DFT results

Crystal & Case & Method & Remark & Work function Φ [eV] \\
\hline
CuZnAsBr & nanosheet & PBEsol+SOC & doubtful & 5.07 \\